Simulation summary

HSE06 gives the Si_C defect near the polar-face SiO2/4H-SiC interface (3.0 Å into the 4H-SiC from interface 2, the C face, (000-1), of 4H-SiC against SiO2, at a site bonded to 4 Si) (remark: one site in one model; this method missed its lab check) an E(+1/0) − E_V in terms of the 4H-SiC valence band edge of 0.33 eV, an E_CBM − ε(+1/0) in 4H-SiC of 2.81 eV, a +1/0 trap level above the valence band edge of amorphous SiO2 of 2.72 eV and a trap depth below the conduction band of amorphous SiO2, +1/0 transition of 4.75 eV.